Computed values

Compound, Space group, Case, Method, Result
orthorhombic ordered Mg0.25Zn0.75O, #25, "(001)-plane biaxial strain: +1.5%, cell clamped out of plane", DFT-PBE, mean NN distance 2.014 Å; minimum first-shell coordination distance d_min of O 2.001 Å; distance from O to its farthest first-shell neighbor 2.031 Å
orthorhombic Ag3Bi2Cu3, #25, lattice parameters set to Ag3Cu3Sn2 values, DFT-PBE, mean NN distance 2.714 Å; average distance from the Bi site to its 12 nearest neighbors 2.930 Å
MoSeTe, P-6m2, "-2.25% biaxial strain in the (0001) plane, other dimensions held", PBE+D3(BJ), mean NN distance 2.610 Å; minimum first-shell coordination distance d_min of Se 2.533 Å; distance from Se to its farthest first-shell neighbor 2.533 Å
orthorhombic ordered Sn0.125Si0.375Ge0.5, #38, "(010)-plane biaxial strain: -3%, cell clamped out of plane", DFT-PBE, mean NN distance 2.408 Å; minimum first-shell coordination distance d_min of Ge 2.369 Å; distance from Ge to its farthest first-shell neighbor 2.573 Å
rhombohedral ordered Zr0.8Hf0.2O2, #166, "(0001)-plane biaxial strain: +2%, cell clamped out of plane", DFT-PBEsol, mean NN distance 2.199 Å; minimum first-shell coordination distance d_min of Hf 2.184 Å; distance from Hf to its farthest first-shell neighbor 2.224 Å
In6PNAs2Sb2, Cm, +3.6% shear strain between [100] and [010], DFT-r2SCAN, mean NN distance 2.499 Å; minimum first-shell coordination distance d_min of N 2.197 Å; distance from N to its farthest first-shell neighbor 2.407 Å
CuAuO2, R-3m, on the lattice of CuScO2, DFT-PBEsol, mean NN distance 1.861 Å; average distance from the Au site to its 6 nearest neighbors 2.135 Å
orthorhombic ordered Ta0.5Nb0.5HfGe2, #47, "(001)-plane biaxial strain: +2.4%, cell clamped out of plane", DFT-PBEsol, mean NN distance 2.692 Å; minimum first-shell coordination distance d_min of Ge 2.672 Å; distance from Ge to its farthest first-shell neighbor 3.158 Å
rhombohedral ordered Hg0.5Zn0.5Te, #160, lattice parameters set to CdZnTe2 values, DFT (LDA), mean NN distance 2.648 Å; average distance from the Hg site to its 4 nearest neighbors 2.757 Å
GaAl6P7, R3m, on the lattice of GaAl6As7, DFT-PBE, mean NN distance 2.481 Å; average distance from the P site to its 4 nearest neighbors 2.483 Å
hexagonal S2W, #194, "(0001)-plane biaxial strain: +2.4%, cell clamped out of plane", PBE+D3(BJ), mean NN distance 2.425 Å; minimum first-shell coordination distance d_min of S 2.425 Å; distance from S to its farthest first-shell neighbor 2.425 Å
trigonal ordered Sc0.5Al0.5BN2, #156, lattice parameters set to GaAlB2N4 values, DFT-PBEsol, mean NN distance 1.634 Å; average distance from the Sc site to its 4 nearest neighbors 1.954 Å
MgCl2, C2/m, on the lattice of CoCl2, rVV10, mean NN distance 2.488 Å; average distance from the Mg site to its 6 nearest neighbors 2.490 Å
tetragonal CdFeTe2, #115, "(001)-plane biaxial strain: +3%, cell clamped out of plane", DFT-PBE, mean NN distance 2.733 Å; minimum first-shell coordination distance d_min of Te 2.673 Å; distance from Te to its farthest first-shell neighbor 2.913 Å
Mn2PVS6, -, sheet, DFT-PBE, mean NN distance 2.213 Å; thickness t measured between outermost atomic centres 3.098 Å; lattice constant a 6.103 Å; average distance from the V site to its 4 nearest neighbors 2.223 Å
Hf3ZrTiN5, Imm2, +2.25% shear strain between [010] and [100], DFT-PBE, mean NN distance 2.227 Å; minimum first-shell coordination distance d_min of Ti 2.186 Å; distance from Ti to its farthest first-shell neighbor 2.252 Å